1. deposition of CoSi2(s) from Co(CO)4(g) and 2 SiH3N(CH3)2(g), releasing 2 CH3NCH2(g), 4 CO(g) and 4 H2(g): ωB97M(2) with measured sublimation enthalpies and rev-vdW-DF2's formation energy of the solid (remark: the same calculation in ωB97M-V missed its lab check) reaction enthalpy at 298 K 4.01 eV
2. amorphous In-Ga oxide (In:Ga = 1:2), Ga atom (bonded to 4 O at 1.83 to 1.91 Å), defect-free, quenched sample 2: HSE06 on r2SCAN geometries (remark: such values missed their lab check; a learned potential made the glass) quadrupole coupling C_Q of ⁷¹Ga -16.3 MHz
3. the gas-phase dissociation ReO2Cl2 → ReO2Cl + Cl: PBE0-D3(BJ)//ωB97X-D3(BJ) (remark: not checked against measurements) bond dissociation energy at 0 K 3.35 eV
4. gaseous TiCl3(NCO), name: trichloro(isocyanato)titanium: ωB97M-V without VV10//ωB97X-D3(BJ) dipole moment 0.13 D
5. gas-phase ion-pair formation e⁻ + Fe(CO)3(SMe2) → Fe(CO)3⁻ + Me2S⁺ + e⁻: r2SCAN-D4//ωB97X-D3(BJ) (remark: not checked against measurements; a ground state's spin is unsure) thermochemical threshold energy at 0 K 7.87 eV
6. anatase TiO2 (space group No. 141), Sb-for-Ti substitution, most stable geometry for each charge state: HSE06 hybrid DFT (remark: not checked against measurements) relaxation volume (charge +1, Fermi level at the valence band top) 5.6 Å³, relaxation volume (charge +1, Fermi level at the conduction band bottom) 5.4 Å³, slope of the formation energy with tensile biaxial strain in the (001) plane (charge +1, Fermi level at the valence band top) -27 meV/%, slope of the formation energy with tensile strain under uniaxial stress along [100] (charge +1, Fermi level at the valence band top) -11 meV/%
7. clean TiN(100) surface, reaction Si(nPr)(OMe)3 → C6H15O3Si* + H* (by C-H scission, with the H going to the surface's N; Si(nPr)(OMe)3 = trimethoxy(propyl)silane), slab cell with a surface area of 1.16 nm²: RPBE//r2SCAN+rVV10 (remark: not checked against measurements) reaction energy (from the separated reactants to the adsorbed products) 2.09 eV
8. perovskite SrTiO3 with 1 Ti vacancy and 2 O vacancies in 8 formula units, lowest arrangement found, stress-free, space group P1: DFT (PBEsol) (remark: not checked against measurements) lowest zone-center optical phonon (37-atom cell, no LO-TO splitting) 41 cm-1, highest zone-center optical phonon (37-atom cell, no LO-TO splitting) 856 cm-1